First-principles data

Pt2Ag, (11-20) film, about 12 Å thick ({110} on the underlying cubic axes), with Au for the outermost Ag by PBEsol => mean density of states in a window of roughly ±0.2 eV centred on E_F 1.185 states/eV per atom